DFT results

Task: estimate the r²SCAN result for tetragonal Mn3FeAl4 (space group P4/mmm) (-4.5% uniaxial deformation along [001], cell otherwise fixed).
Answer: D(E) averaged from about 0.2 eV below to about 0.2 eV above EF 0.549 states/eV per atom, spin polarization ratio near the Fermi energy -59.20 % and maximum local spin moment 2.289 μ_B

Q: What does TM give for NbS2 (space group P-6m2) (at 4 GPa)?
A: The D(E) averaged from about 0.2 eV below to about 0.2 eV above EF is 0.892 states/eV per atom and the mean Fermi velocity ⟨vF⟩ is 2.587 10⁵ m/s.

Q: What does TPSS give for hexagonal Hf4AuCuC2 (space group P-6m2)?
A: The D(E) averaged from about 0.2 eV below to about 0.2 eV above EF is 0.712 states/eV per atom.

Q: What does GGA-PBEsol give for tetragonal Ta2MnIn (space group P4/mmm)?
A: The D(E) averaged from about 0.2 eV below to about 0.2 eV above EF is 0.681 states/eV per atom, the GH is 71.40 GPa, the polycrystalline Young's modulus (Hill) is 188.4 GPa, the C11 is 379.8 GPa, the C12 is 85.20 GPa and the C13 is 96.72 GPa.